Computed values

RhTaO₄ (P2/c) by HSE06 → a-axis lattice constant 4.556 Å, b-axis lattice constant 5.655 Å, cell length c 5.098 Å, density 8.797 g/cm^3, average nearest-neighbour interatomic distance 1.952 Å, conventional unit cell angle β 90.32 °
WAl₅ (P6₃22), Co-on-W substitution, 12.5% Co by r2SCAN → a-axis lattice constant 4.853 Å, cell length c 8.826 Å, average distance from the dopant site to its 12 nearest neighbors 2.745 Å, change in average atomic volume -0.701 %
Y₂Sc₄Ge₃O₂ (I4/mmm) by r2SCAN → a-axis lattice constant 4.258 Å, cell length c 22.88 Å
ZrTe, Br-on-Te substitution in a sheet, 1 in 18 by r2SCAN → a-axis lattice constant 3.776 Å, thickness t measured between outermost atomic centres 4.344 Å, average distance from the dopant site to its 5 nearest neighbors 2.893 Å, areal strain based on area per atom -0.461 %
Pd2Te3 (R-3m) by r2SCAN → a-axis lattice constant 4.061 Å, cell length c 50.74 Å, density 8.188 g/cm^3, average nearest-neighbour interatomic distance 2.680 Å, shortest interatomic contact 2.635 Å
TaPt₃Se₈ (P3̄m1) by r2SCAN+D3(BJ) → a-axis lattice constant 3.663 Å, cell length c 22.62 Å
Ta₄MoSe₁₀ (Cm), Nb-on-Ta substitution (site 3 of 4), 1 in 12 by r2SCAN+D3(BJ) → a-axis lattice constant 5.922 Å, b-axis lattice constant 3.419 Å, cell length c 32.18 Å, average distance from the dopant site to its 6 nearest neighbors 2.593 Å, change in average atomic volume -0.011 %
Mn₃Si (Pmmn) by r2SCAN (remark: doubtful: the cell may not be fully relaxed) → a-axis lattice constant 4.222 Å, b-axis lattice constant 5.118 Å, cell length c 4.394 Å
Ti₅NbC₃ (C2/m), Hf-on-Ti substitution (site 2 of 4), 1 in 20 by r2SCAN → a-axis lattice constant 9.580 Å, b-axis lattice constant 7.101 Å, cell length c 7.874 Å, average distance from the dopant site to its 3 nearest neighbors 2.224 Å, change in average atomic volume 0.960 %
YAlN2 (Pna21), Pb substituting for Y, 1 in 8 by HSE06 → a-axis lattice constant 5.926 Å, b-axis lattice constant 6.989 Å, cell length c 5.300 Å, average distance from the dopant site to its 4 nearest neighbors 2.362 Å, change in average atomic volume 0.585 %
CaZnPH (R3̄m) by r2SCAN → a-axis lattice constant 4.008 Å, cell length c 28.67 Å, density 3.434 g/cm^3, average nearest-neighbour interatomic distance 2.127 Å, shortest interatomic contact 1.719 Å
Ag3SiF7 (Cm), Sb substituting for Si, 1 in 4 by PBEsol → a-axis lattice constant 8.707 Å, b-axis lattice constant 7.166 Å, cell length c 5.849 Å, average distance from the dopant site to its 6 nearest neighbors 1.970 Å, change in average atomic volume 2.738 %
HfSn₃S₂Se₆ (Pm) by r2SCAN+D3(BJ) → a-axis lattice constant 6.548 Å, b-axis lattice constant 3.767 Å, cell length c 12.38 Å
Y₃Ru₂Au (P4/mmm) by r2SCAN → a-axis lattice constant 3.438 Å, cell length c 10.50 Å, density 8.909 g/cm^3, average nearest-neighbour interatomic distance 2.954 Å, shortest interatomic contact 2.911 Å
CaTi₂WO₈ (C2/m) by HSE06 → a-axis lattice constant 7.245 Å, b-axis lattice constant 6.300 Å, cell length c 6.524 Å, density 5.031 g/cm^3, average nearest-neighbour interatomic distance 1.886 Å, conventional unit cell angle β 97.06 °
MoSSe (Pnnm), Br-on-Se substitution, 1 in 8 by r2SCAN+D3(BJ) → a-axis lattice constant 5.588 Å, b-axis lattice constant 12.76 Å, cell length c 3.239 Å, average distance from the dopant site to its 3 nearest neighbors 2.654 Å, change in average atomic volume 0.232 %
La₂AgCu (Pmn2₁), Pt-on-Ag substitution, 1 in 8 by r2SCAN → a-axis lattice constant 4.780 Å, b-axis lattice constant 7.672 Å, cell length c 5.809 Å, average distance from the dopant site to its 9 nearest neighbors 3.042 Å, change in average atomic volume -0.725 %
CdGa₄P₄S (Cm), Hg-on-Ga substitution (site 2 of 4), 1 in 12 by r2SCAN → a-axis lattice constant 6.756 Å, b-axis lattice constant 3.901 Å, cell length c 16.42 Å, average distance from the dopant site to its 4 nearest neighbors 2.527 Å, change in average atomic volume 1.494 %
In₃Ga₃As₅Sb (Pmm2) by r2SCAN → a-axis lattice constant 4.212 Å, b-axis lattice constant 12.62 Å, cell length c 5.986 Å
SrPtZn (P-6m2), Ni substituting for Zn, 1 in 8 by r2SCAN → a-axis lattice constant 4.320 Å, cell length c 4.343 Å, average distance from the dopant site to its 3 nearest neighbors 2.453 Å, change in average atomic volume -1.085 %
Ti3Sn (Pm-3m), Li substituting for Sn, 1 in 8 by r2SCAN → a-axis lattice constant 4.141 Å, average distance from the dopant site to its 12 nearest neighbors 2.922 Å, change in average atomic volume -0.992 %
Rh₃Pb₂S₂ (R3̄m), Cd-on-Pb substitution (6-fold site), 1 in 8 by r2SCAN → a-axis lattice constant 5.721 Å, cell length c 13.96 Å, average distance from the dopant site to its 6 nearest neighbors 2.881 Å, change in average atomic volume -0.914 %
Hf6PdCu (C2/m) by r2SCAN → a-axis lattice constant 6.318 Å, b-axis lattice constant 6.317 Å, cell length c 8.522 Å
MgHg2Te3 (Cc), Sb substituting for Te (site 1 of 3), 1 in 18 by r2SCAN → a-axis lattice constant 8.011 Å, b-axis lattice constant 13.80 Å, cell length c 8.050 Å, average distance from the dopant site to its 4 nearest neighbors 2.740 Å, change in average atomic volume -0.136 %